Computed values

## gaseous GeF4(PH3), name: tetrafluoro(phosphine)germanium
ωB97M-V//ωB97X-D3(BJ) results
proportion of Ge 4s character in the extra electron's orbital at the fragmented anion geometry: 38 %
proportion of F 2p character in the extra electron's orbital at the fragmented anion geometry: 35 %
proportion of Ge 4p character in the extra electron's orbital at the fragmented anion geometry: 20 %
fraction of the fragmented anion's excess-electron orbital lying outside the occupied free-atom shells: 5 %
spatial extent (rms radius) of the excess-electron orbital in the fragmented anion: 1.7 Å